GGA-PBEsol gives Sr substituting for Cd in CdAs2 (I4122) (1 in 16) a ΔE_sub of -1.53 eV.

r²SCAN gives substitutional I on the Br site (I(Br)) (next to 1 Bi) in Cs3Bi2Br9 (caesium bismuth bromide) (No. 164) (on 1 of 18 sublattice sites) a ΔE_sub of 0.45 eV.

PET-OMat-S+D3(BJ) (machine-learned potential) gives Sn substituting for P (next to 4 Ga) in Ga4Al2N3P3 (P2) (1 in 6) a ΔE_sub of 2.62 eV.

HSE06+D3(BJ) predicts that substitutional S on the Se site (S(Se)) (next to 3 Y) in La3Y2Se6 (No. 12) (on 1 of 18 sublattice sites) has a ΔE_sub of -0.48 eV.

r2SCAN+rVV10 predicts that substitutional Hg on the Al site (Hg(Al)) in TiNb2Ru4Al (No. 166) (on 1 of 4 sublattice sites) has a ΔE_sub of 2.41 eV.

r2SCAN+D3(BJ) predicts that substitutional Se on the I site (Se(I)) (next to 1 Li and 2 Sc) in LiScI4 (No. 12) (on 1 of 24 sublattice sites) has a ΔE_sub of 1.75 eV.

vdW-DF-cx gives Al substituting for Pt (site 2 of 2) in HfPt3S8 (C2/m) (1 in 9) (remark: doubtful: it includes the strain energy of another functional's geometry) a ΔE_sub of -1.67 eV.

MACE-MPA-0 (machine-learned potential) gives Tl substituting for Ga in Ba5Ga2Al3Sn (P-6m2) (1 in 6) a ΔE_sub of 0.26 eV.

r²SCAN predicts that Si substituting for Al in SrGa2Al (Pnma) (1 in 8) has a ΔE_sub of 0.43 eV.

GGA-PBEsol gives substitutional Cu on the Ag site (Cu(Ag)) in YAgS2 (No. 10) (on 1 of 8 sublattice sites) a ΔE_sub of -0.09 eV.

r2SCAN+SOC predicts that substitutional Ge on the C site (Ge(C)) (site 7 of 8) in W3Si5C8 (No. 6) (on 1 of 16 sublattice sites) (remark: doubtful: it includes the strain energy of another functional's geometry) has a ΔE_sub of 1.80 eV.

optB88-vdW predicts that substitutional Sr on the K site (Sr(K)) (site 2 of 2) in K2NaNbO4 (No. 82) (on 1 of 10 sublattice sites) (remark: doubtful: it includes the strain energy of another functional's geometry) has a ΔE_sub of 0.12 eV.

r²SCAN gives As substituting for W (5-fold site) in La2W2O9 (P-1) (1 in 4) (remark: doubtful: two programs disagree under PBEsol) a ΔE_sub of 5.53 eV.

r2SCAN+rVV10 gives substitutional Au on the Ni site (Au(Ni)) in IrNi (No. 166) (on 1 of 16 sublattice sites) a ΔE_sub of 0.93 eV.

PBEsol+D3(BJ) gives substitutional Ga on the Ge site (Ga(Ge)) in Mg2GeO4 (magnesium orthogermanate) (No. 227) (on 1 of 8 sublattice sites) a ΔE_sub of 2.16 eV.

MACE-MPA-0 (machine-learned potential) predicts that substitutional Mo on the Pt site (Mo(Pt)) in fluorite-type platinum dialuminide (on 1 of 16 sublattice sites) has a ΔE_sub of 4.01 eV.